Calculations on a nanosheet of PtZrSn<sub>2</sub>S<sub>8</sub> with GGA-PBEsol (remark: doubtful) yield a conduction-band effective mass of 0.40 m_0.